Calculated properties

| Compound | Case | Method | Remark | Reaction energy from total electronic energies [eV] | Gibbs free energy of reaction at 200 °C and 1 bar partial pressure of each gas [eV] | Gibbs free energy of reaction at 300 °C and 1 bar partial pressure of each gas [eV] | Gibbs free energy of reaction at 400 °C and 1 bar partial pressure of each gas [eV] |
|---|---|---|---|---|---|---|---|
| reaction Ru(CH2CHCH2)2(cod)(g) + 5/3 chd(g) → Ru(s) + 5/3 cyclo[CH2CH2CH2CH2CHCH](g) + 14/3 CH2CCH2(g) | chd: 1,3-cyclohexadiene, cod: 1,5-cyclooctadiene | rev-vdW-DF2 | this method missed its lab check, putting depositions too far uphill | 5.16 | 1.22 | 0.50 | -0.22 |